First-principles data

With r²SCAN, we obtain for HfAsS in Immm a volume-normalized absorption cross section of a small nanosphere in water (400–700 nm) of 8.7 μm²/μm³ and a volume-normalized absorption cross section of a small nanosphere in water (700–1350 nm) of 5.8 μm²/μm³.
Calculations on MgNiRuSn in F-43m with r²SCAN yield a volume-normalized absorption cross section of a small nanosphere in water (400–700 nm) of 20 μm²/μm³ and a volume-normalized absorption cross section of a small nanosphere in water (700–1350 nm) of 6.7 μm²/μm³.
Calculations on Y2Pd3PtAl4 in P-4m2, no. 115 with r²SCAN yield a volume-normalized absorption cross section of a small nanosphere in water (400–700 nm) of 34 μm²/μm³ and a volume-normalized absorption cross section of a small nanosphere in water (700–1350 nm) of 4.6 μm²/μm³.
With r2SCAN+U, we obtain for LiGaNpCl6 in P42nm, no. 102 a number of 3p electrons per chlorine atom in filled states of 5.4 and a VBM-referenced center of mass of the occupied Cl 3p partial DOS of -2.66 eV.
Calculations on LaRhSi in Pnma with r²SCAN yield a lanthanum 5d density of states at the Fermi energy per eV per lanthanum atom of 0.20, a lanthanum 4f density of states at the Fermi energy per eV per lanthanum atom of 0.034, a rhodium 4d density of states at the Fermi energy per eV per rhodium atom of 0.22 and a silicon 3p density of states at the Fermi energy per eV per silicon atom of 0.16.
Calculations on Y4As2PS in P2/m, no. 10 with r²SCAN yield a mean atoms-in-molecules (AIM) basin volume for Y of 15.4 Å^3, a mean atoms-in-molecules (AIM) basin volume for As of 32.6 Å^3, a mean atoms-in-molecules (AIM) basin volume for P of 31.3 Å^3 and a mean atoms-in-molecules (AIM) basin volume for S of 28.8 Å^3.
With r2SCAN+rVV10, we obtain for AgTe2S4 in C2/m, no. 12 an elastic tensor component C44 of 3.2 GPa, an elastic tensor component C55 of 7.7 GPa, an elastic tensor component C66 of 14.4 GPa, an elastic tensor component C15 of 5.1 GPa, an elastic tensor component C25 of 4.9 GPa and an elastic tensor component C35 of -0.3 GPa.
With r2SCAN+rVV10 shifted to the HSE06 gap, we obtain for Rb2PbPuBr8 in P2/m a refractive index n (λ → ∞) of 1.93, an ε∞ of 3.74, a refractive index n (λ = 589 nm) of 1.89, a static electronic birefringence of 0.118, a Δn at 589 nm of 0.403 and a direct absorption onset at α = 1 μm⁻¹ of 1.37 eV.
With r²SCAN, we obtain for V8Os in I4/mmm, no. 139 a mean atomic volume of 13.3 Å3/atom.
Calculations on C11H6F5NO2 in P-1, no. 2 with r2SCAN+rVV10 yield a dNN(H–O) of 1.01 Å, a dNN(C–H) of 1.08 Å, a dNN(C–O) of 1.23 Å, a dNN(C–F) of 1.33 Å, a first-neighbor distance r(C–C) of 1.37 Å and a dNN(C–N) of 1.40 Å.
With r²SCAN, we obtain for Y5RuIn4 in P4/mmm (remark: metallic, and in good metals electrons carry most of the heat) a K/G of 3.26, a P-wave velocity VP of 3.83 km/s, a shear wave velocity of 1.79 km/s, an average sound speed v_avg of 2.01 km/s, a Debye temperature of 204 K and a lower limit of lattice thermal conductivity of 0.48 W/m-K.
Calculations on Mg4VN4 in P-1 with r2SCAN shifted to the HSE06 gap yield a refractive index n (λ → ∞) of 4.36, an ε∞ of 19.0, a refractive index n (λ = 589 nm) of 1.96, a static electronic birefringence of 1.952, a Δn at 589 nm of 0.492 and a direct absorption onset at α = 1 μm⁻¹ of 0.47 eV.
With r²SCAN, we obtain for ErYO2Te in P21/m a number of 5d electrons per erbium atom in filled states of 1.4, a VBM-referenced center of mass of the occupied Er 5d partial DOS of -4.10 eV, a number of 4d electrons per yttrium atom in filled states of 1.4, a VBM-referenced center of mass of the occupied Y 4d partial DOS of -4.09 eV, a number of 2p electrons per oxygen atom in filled states of 4.9 and a VBM-referenced center of mass of the occupied O 2p partial DOS of -4.20 eV.
With r2SCAN+rVV10, we obtain for Sr2YSe3 in P-3m1, no. 164 a D(EF) of 0.25 per eV per atom.
With r²SCAN, we obtain for CaHf4N5 in R-3m (remark: metallic, and in good metals electrons carry most of the heat) a K/G of 1.49, a P-wave velocity VP of 6.28 km/s, a shear wave velocity of 3.74 km/s, an average sound speed v_avg of 4.14 km/s, a Debye temperature of 537 K and a lower limit of lattice thermal conductivity of 1.5 W/m-K.
Calculations on V2WMo2 in R-3m, no. 166 with r²SCAN yield a heat of formation of -0.12 eV/atom.